crystal	symmetry	case	theory	maximum PM-phase persistent d-shell moment [Bohr magnetons]	maximum equal-time d-shell moment [Bohr magnetons]	quasiparticle mass enhancement factor m*/m_b
(100)-oriented Pt3Ni7 surface	C2/m	12.8 Å film	PBEsol+DMFT	0.722	1.065	2.197